ligand-transfer intermediate in the gas-phase reaction CuI + AlCl3 → CuCl + AlCl2I, singlet state, old and new bonds both present / ωB97X-D3(BJ) / molar entropy at 298 K and 1 bar referenced to the isolated reactants: -143.5 J/(mol K) / Σq_Hirshfeld (atoms of reactant 1): 0.28 e
reactant complex of the gas-phase abstraction Ir(EtCp)(cod) + H → Ir(cyclo[CH2CH2CHCHCH2CHCHCH])(EtCp) + H2, doublet; cod: 1,5-cyclooctadiene / ωB97X-D3(BJ) / molar entropy at 298 K and 1 bar referenced to the isolated reactants: -62.2 J/(mol K) / Σq_Hirshfeld (atoms of reactant 1): -0.01 e / fragment spin population of reactant 1: 0.02
oxidative-addition intermediate for Ni(PF$_3$)$_3$(g) + H$_2$(g) → NiH$_2$(PF$_3$)$_3$(g), singlet spin state, old bonds retained alongside the new / ωB97X-D3(BJ) / molar entropy at 298 K and 1 bar referenced to the isolated reactants: -95.1 J/(mol K) / Σq_Hirshfeld (atoms of reactant 1): -0.08 e
reactant complex of the gas-phase reaction HfCp2Cl2 + SiH(OSiH3)3 → Hf(Si(OSiH3)3)CpCl2 + CpH, singlet; second reactant: a molecular model of a hydride; surface modeled: silica / ωB97X-D3(BJ) / molar entropy at 298 K and 1 bar referenced to the isolated reactants: -177.7 J/(mol K) / Σq_Hirshfeld (atoms of reactant 1): 0.12 e
entrance-channel complex of the gas-phase MoCl$_4$ + SiH$_4$ → Mo(SiH$_3$)Cl$_3$ + HCl silylation, triplet electronic state / ωB97X-D3(BJ) / molar entropy at 298 K and 1 bar referenced to the isolated reactants: -118.9 J/(mol K) / Mo–H bond length (additional bond between the reactants): 2.01 Å / Mo–H Mayer BO (additional inter-reactant bond): 0.23 / Σq_Hirshfeld (atoms of reactant 1): -0.07 e / fragment spin population of reactant 1: 1.98
the product complex of the gas-phase ligand exchange PtF6 + Al(CH3)3 → Pt(CH3)F5 + Al(CH3)2F, triplet / ωB97X-D3(BJ) / molar entropy at 298 K and 1 bar referenced to the isolated reactants: -129.6 J/(mol K) / fluorine–aluminum interatomic distance (shorter additional reactant–reactant bond): 1.84 Å / Mayer bond order of the shorter additional F-Al bond between the two reactants: 0.60 / d(F–Al) of the longer extra bond linking the two reactants: 1.86 Å / bond order (Mayer) of the longer extra fluorine–aluminum bond joining the two reactants: 0.57 / Σq_Hirshfeld (atoms of reactant 1): -0.53 e
gas-phase reactant complex for Mo(CO)5 + Si(OH)(CH3)(OSiH3)2 → MoH(OSi(CH3)(OSiH3)2)(CO)5, singlet; second reactant: a molecular model of a silanol beside a methyl; surface modeled: a low-k organosilicate / ωB97X-D3(BJ) / molar entropy at 298 K and 1 bar referenced to the isolated reactants: -197.0 J/(mol K) / Σq_Hirshfeld (atoms of reactant 1): -0.12 e
reactant complex of the gas-phase oxygen transfer RhCl3 + N2O → RhOCl3 + N2, in the singlet electronic state / ωB97X-D3(BJ) (remark: a ground state's spin is unsure) / molar entropy at 298 K and 1 bar referenced to the isolated reactants: -141.0 J/(mol K)
the product complex of the gas-phase ligand exchange GaF3 + Al(CH3)2Cl → GaClF2 + Al(CH3)2F, singlet / ωB97X-D3(BJ) / molar entropy at 298 K and 1 bar referenced to the isolated reactants: -173.2 J/(mol K) / F–Al bond length (additional bond between the reactants): 1.86 Å / F–Al Mayer BO (additional inter-reactant bond): 0.55 / Σq_Hirshfeld (atoms of reactant 1): -0.03 e
reactant complex of the gas-phase abstraction Pt(CH3)2(cod) + CH3 → Pt(CH2)(CH3)(cod) + CH4, doublet; cod: 1,5-cyclooctadiene / ωB97X-D3(BJ) / molar entropy at 298 K and 1 bar referenced to the isolated reactants: -149.7 J/(mol K) / Pt–C bond length (additional bond between the reactants): 2.18 Å / Pt–C Mayer BO (additional inter-reactant bond): 0.84 / Σq_Hirshfeld (atoms of reactant 1): 0.13 e / fragment spin population of reactant 1: 0.70
the product complex of the gas-phase reaction Hf(CH3)2Cp2 + SiCl(OSiH3)3 → Hf(CH3)Cp2Cl + Si(CH3)(OSiH3)3, singlet; second reactant: a molecular model of a chloride; surface modeled: silica / ωB97X-D3(BJ) / molar entropy at 298 K and 1 bar referenced to the isolated reactants: -217.8 J/(mol K) / Σq_Hirshfeld (atoms of reactant 1): 0.22 e
product complex of the gas-phase reaction Hf(CH3)2Cp2 + SiH(OSiH3)3 → HfH(CH3)Cp2 + Si(CH3)(OSiH3)3, singlet; second reactant: a molecular model of a hydride; surface modeled: silica / ωB97X-D3(BJ) / molar entropy at 298 K and 1 bar referenced to the isolated reactants: -189.5 J/(mol K) / Σq_Hirshfeld (atoms of reactant 1): 0.18 e
entrance-channel complex of the gas-phase NbI$_5$ + AlH(CH$_3$)$_2$ → NbHI$_4$ + Al(CH$_3$)$_2$I exchange reaction, in the singlet electronic state / ωB97X-D3(BJ) / molar entropy at 298 K and 1 bar referenced to the isolated reactants: -158.4 J/(mol K) / Σq_Hirshfeld (atoms of reactant 1): 0.30 e
reactant complex of the gas-phase ligand exchange MoCp(CO)2(NO) + AlCl3 → MoCl(CO)2(NO) + AlCpCl2, in the singlet electronic state / ωB97X-D3(BJ) / molar entropy at 298 K and 1 bar referenced to the isolated reactants: -180.8 J/(mol K) / O–Al bond length (additional bond between the reactants): 1.96 Å / O–Al Mayer BO (additional inter-reactant bond): 0.51 / Σq_Hirshfeld (atoms of reactant 1): 0.28 e
exit-channel complex of the gas-phase MoO$_2$Cl$_2$ + CH$_3$ → MoO$_2$Cl + CH$_3$Cl abstraction, in the doublet electronic state / ωB97X-D3(BJ) / molar entropy at 298 K and 1 bar referenced to the isolated reactants: -121.4 J/(mol K) / Σq_Hirshfeld (atoms of reactant 1): -0.21 e / fragment spin population of reactant 1: 0.98
the product complex of the gas-phase silylation Al(CH3CH(CH3)O)(CH3)2 + SiH4 → Al(SiH3)(CH3)2 + CH3CH(CH3)OH, singlet / ωB97X-D3(BJ) / molar entropy at 298 K and 1 bar referenced to the isolated reactants: -144.4 J/(mol K) / Σq_Hirshfeld (atoms of reactant 1): 0.03 e
pre-reaction complex of the gas-phase protolysis ScBr$_3$ + N$_2$H$_4$ → Sc(NH$_2$NH)Br$_2$ + HBr, in the singlet electronic state / ωB97X-D3(BJ) / molar entropy at 298 K and 1 bar referenced to the isolated reactants: -147.9 J/(mol K) / Σq_Hirshfeld (atoms of reactant 1): -0.44 e
intermediate complex in the ligand exchange NbCl$_5$ + BH$_3$ → NbHCl$_4$ + BH$_2$Cl in the gas phase, singlet spin state, old bonds retained alongside the new / ωB97X-D3(BJ) / molar entropy at 298 K and 1 bar referenced to the isolated reactants: -142.4 J/(mol K) / Nb–B bond length (additional bond between the reactants): 2.71 Å / Nb–B Mayer BO (additional inter-reactant bond): 0.22 / Σq_Hirshfeld (atoms of reactant 1): 0.21 e
entrance-channel complex of the gas-phase Ta(CH$_3$)$_3$Cl$_2$ + BH$_3$ → TaH(CH$_3$)$_3$Cl + BH$_2$Cl exchange reaction, in the singlet electronic state / ωB97X-D3(BJ) / molar entropy at 298 K and 1 bar referenced to the isolated reactants: -161.1 J/(mol K) / Ta–B bond length (additional bond between the reactants): 2.28 Å / Ta–B Mayer BO (additional inter-reactant bond): 0.50 / Ta–H bond length (additional bond between the reactants): 2.00 Å / Ta–H Mayer BO (additional inter-reactant bond): 0.32 / C–B bond length (additional bond between the reactants): 1.62 Å
the product complex of the gas-phase protolysis Rh(CH2CHCH2)(CO)2 + HCl → RhCl(CO)2 + CH3CHCH2, singlet / ωB97X-D3(BJ) / molar entropy at 298 K and 1 bar referenced to the isolated reactants: -128.2 J/(mol K) / Σq_Hirshfeld (atoms of reactant 1): 0.30 e
exit-channel complex of the gas-phase WCl$_5$ + SiCl$_3$ → WCl$_4$ + SiCl$_4$ abstraction, triplet electronic state / ωB97X-D3(BJ) / molar entropy at 298 K and 1 bar referenced to the isolated reactants: -160.6 J/(mol K) / Σq_Hirshfeld (atoms of reactant 1): -0.17 e / fragment spin population of reactant 1: 1.99
post-reactive complex for PtCl2(CO)2 + BH3 → PtHCl(CO)2 + BH2Cl (ligand exchange, gas phase), S = 0 / ωB97X-D3(BJ) / molar entropy at 298 K and 1 bar referenced to the isolated reactants: -131.4 J/(mol K) / Cl–B bond length (additional bond between the reactants): 2.05 Å / Cl–B Mayer BO (additional inter-reactant bond): 0.63 / Σq_Hirshfeld (atoms of reactant 1): 0.23 e
pre-reactive complex for WCl$_5$ + Si(OH)$_2$(OSiH$_3$)$_2$ → W(OSi(OH)(OSiH$_3$)$_2$)Cl$_4$ + HCl (gas phase), doublet; second reactant: a molecular model of a geminal silanol; surface modeled: silica / ωB97X-D3(BJ) / molar entropy at 298 K and 1 bar referenced to the isolated reactants: -192.1 J/(mol K) / Σq_Hirshfeld (atoms of reactant 1): -0.13 e / fragment spin population of reactant 1: 0.98
reactant complex of the gas-phase ligand exchange Si(CH3)3(N(CH3)2) + Zn(C2H5)2 → Si(CH2CH3)(CH3)3 + Zn(N(CH3)2)(C2H5), in the singlet electronic state / ωB97X-D3(BJ) / molar entropy at 298 K and 1 bar referenced to the isolated reactants: -197.7 J/(mol K) / Σq_Hirshfeld (atoms of reactant 1): 0.17 e